DFT results

With r2SCAN, we obtain for an Mn atom inserted into amorphous InGaZnO$_4$ (charge +3, mean over cells' lowest sites) (remark: a learned potential made the glass) a net Bader charge of Mn of 1.78 e and a total spin magnetic moment of 4 μB. With r2SCAN, we obtain for Mn diffusion via vacancies in rhenium (Re) in P6$_3$/mmc (on Re's site, paired with a vacancy of Re) a q$_{Bader}$(Mn) at the transition state of 0.46 e, a magnetic moment of Mn at the transition state of 2.69 μB, a transition-state relaxation volume of -5.4 Å3 and a closest Mn-Re contact in the saddle-point configuration of 2.52 angstrom.